According to HSE06+D3(BJ), As(S) in Hf2 S1 Se5 Ti1 in P3m1 (1 in 4) has a calculated largest E_g near the Fermi energy of 0.393 eV and a calculated energy gap between occupied and unoccupied states of 0.000 eV. According to DFT-r2SCAN, V(Mg)[0] in Fe2 Mg1 in P6₃/mmc (36-atom cell) has an average outward breathing displacement of the defect's nearest neighbours of -0.001 Å and a displacement d_max of the most displaced host atom of 0.061 Å. At the PET-MAD-S 1.6+D3(BJ) (machine-learned potential) level, Cd substituting for Ag in chalcopyrite AgGaSe2 in I-42d (1 in 10) shows an energy of substitution of -0.6 eV. According to PET-OMat-S (machine-learned potential), Ca4 P1 Sn1 in P4/mmm has a Voigt–Reuss–Hill shear modulus of 23.54 GPa, a Young's modulus E in the Hill approximation of 58.09 GPa, a single-crystal elastic constant C11 of 66.25 GPa, a single-crystal elastic constant C12 of 28.72 GPa, a single-crystal elastic constant C13 of 13.75 GPa and a single-crystal elastic constant C33 of 82.47 GPa. According to DFT-HSE06, Cl(S) in Cd3 S1 Te2 in Imm2 (1 in 5) has a calculated largest E_g near the Fermi energy of 1.315 eV and a calculated energy gap between occupied and unoccupied states of 0.000 eV. According to DFT-PBEsol, Ge4 S1 Se1 Sn4 Te6 in Pm has a volume of 27 Å³/atom. At the DFT-r2SCAN level, the (101̄0) surface plane of S1 Sc2 in P6₃/mmc (14.8 Å film) shows a mean NN distance of 2.584 Å, a film thickness t from the outermost nuclear positions of 13.44 Å and a shortest interatomic contact of 2.484 Å. At the MS0 level, V(Y)[0] (next to 3 As and 3 Bi) in As2 Bi3 Sb1 Y6 in P1̄ (36-atom cell, from the pure elements) (remark: doubtful: it includes the strain energy of another functional's geometry) shows an energy of formation of 4.7 eV. At the DFT-PBEsol level, Lu2Si2O7 in P43212 shows a formation energy of -3.3 eV atom⁻¹. At the PET-OMat-S (machine-learned potential) level, V(Zr)[0] in ordered Hf₀.₅Zr₀.₅O₂ in I4₁/amd (24-atom cell, from the pure elements) shows an energy of formation of 15.6 eV. At the HISS level, the (11-20) surface of MgPbSSe in P-6m2 (6.0 Å film) shows an IP of 5.5 eV. At the SG4 level, a (100) film of Zr2PtSi2Ge (about 8 Å thick (on the ordered crystal's own axes)) shows a work function φ of 4.1 eV. According to DFT-HSE06, the (100) surface plane of Ga2 V1 Zn1 in I4̄m2 (9.1 Å film) (remark: doubtful: it includes the strain energy of another functional's geometry) has an E_surf of 1.3 J/m^2. According to DFT (LDA), Ru2 Si1 in Pnma has a density of states within about 0.4 eV of the Fermi energy of 0.800 states/eV per atom. According to DFT-PBEsol, the (100) surface of YVGe in P4/nmm (9.6 Å film) has a total magnetic moment per atom of 0.0 μB/atom. According to r²SCAN+SOC, B1 In2 Sb3 in I4̄m2 has a density of states within about 0.4 eV of the Fermi energy of 0.126 states/eV per atom. According to DFT-r2SCAN, the (001) surface plane of Sb4 Sc5 Se1 in Immm (10.1 Å film) has a work function φ of 4.0 eV. At the optB88-vdW level, the (110) surface plane of ordered Ta₀.₅Nb₀.₅Mo in P4/mmm (4.5 Å film) (remark: doubtful: it includes the strain energy of another functional's geometry) shows an E_surf of 2.8 J/m^2. According to DFT-r2SCAN, the (101) surface plane of Fe1 Mn4 Ni5 in P4/mmm (10.7 Å film) has a mean NN distance of 2.461 Å, a film thickness t from the outermost nuclear positions of 10.79 Å and a shortest interatomic contact of 2.402 Å. At the DFT-HSE06 level, the (100) surface plane of Hf1 Pd2 Si2 in I4/mmm (5.8 Å film) shows a calculated band gap of 0.0 eV. According to DFT-r2SCAN, V(As)[0] in ordered InP₀.₇₅As₀.₂₅ in P4̄m2 (32-atom cell) has an average outward breathing displacement of the defect's nearest neighbours of -0.228 Å and a displacement d_max of the most displaced host atom of 0.229 Å. According to DFT-HSE06, a (110) thin film of Mo1 P1 (about 8 Å thick, with N for the outermost P) has a work function φ of 3.9 eV. At the DFT (LDA) level, Au(In) in zinc-blende InN (1 in 27) shows a net spin magnetization integrated over the cell of 2 μ_B and a maximum site-projected spin moment of 0.519 μ_B. According to SCAN+rVV10, Ta substituting for Hf (site 1 of 3) in Hf3Ti2Se9Te in P3m1 (1 in 9) has a density of states within about 0.4 eV of the Fermi energy of 0.272 states/eV per atom. At the v2-sregTM level, S(Te) in Te1 Zr3 in P4/mmm (1 in 8) shows a density of states within about 0.4 eV of the Fermi energy of 0.904 states/eV per atom. At the DFT-HSE06 level, a neutral Ag interstitial in NaAgC2 in P4/mmm (32-atom cell) shows a calculated largest E_g near the Fermi energy of 1.066 eV and a calculated energy gap between occupied and unoccupied states of 0.000 eV. At the r²SCAN+rVV10 level, Ge(Si) in O1 Si1 Ti3 in Cmcm (1 in 6) shows an energy of substitution of 0.3 eV. According to MEAM (force field), Co2 Fe2 Mn3 in R3̄m has a volume of 12 Å³/atom. According to DFT-HSE06, In1 Pt2 Sc1 in P4/mmm (remark: doubtful: it includes the strain energy of another functional's geometry) has a formation energy of -1.1 eV atom⁻¹. At the WC level, Mn2MoWPt2Ni2 in Fmmm (remark: doubtful: it includes the strain energy of another functional's geometry) shows an E_mix (ref. MnMoPtNi and MnWPtNi, both Pmmm) of -0.339 meV per atom. According to HSE12+SOC, Pt3ZnPb2 in Cmcm has a volume of 20 Å³/atom. According to AM05, the (010) surface of Au2Cu13 in P-1 (10.8 Å film) has a work function φ of 4.4 eV.